compound  symmetry  method  electronic contribution to the dielectric constant from r2SCAN  experiment
LiSrAs  No. 62  r²SCAN  7.62  -
Cs2TeS2  Cmc21  r²SCAN  4.72  -
ZnAlSbTe  No. 160  r²SCAN  9.02  -
In₂TeS₄  No. 87  r²SCAN  6.95  -
NiAs-type magnesium selenide  -  r²SCAN  5.82  MgSe (rock-salt, Fm-3m): electronic permittivity = 5.95
Ca₂Ni₃O₈  No. 12  r²SCAN  7.14  -
gallium monosulfide  No. 166  r²SCAN  5.87  GaS (hexagonal, P63/mmc): electronic permittivity = 6.7 (in the basal plane)
CdBe4Te5  I-4  r²SCAN  7.13  -
ordered Ga₀.₅Al₀.₅P  No. 115  r²SCAN  8.31  -
tristrontium aluminate  No. 139  r²SCAN  3.41  -
lithium tetrathioantimonate  No. 31  r²SCAN  4.12  -
Ca₄Sb₂O₉  No. 165  r²SCAN  3.43  -